Computed values

* Ni6Pd2Sn3Sb [Pmm2], +0.5% uniaxial strain along [001]: optB88-vdW calculated energy band gap 0.00 eV
* Co3Pd2 [P4/mmm]: MACE-MPA-0 (machine-learned potential) elastic stiffness c44 120.0 GPa, Voigt-Reuss-Hill Poisson ratio ν_VRH 0.293, longitudinal sound velocity vl (polycrystalline) 5.391 km/s, transverse sound velocity vt of the polycrystalline aggregate 2.919 km/s, Debye temperature (elastic) 413.1 K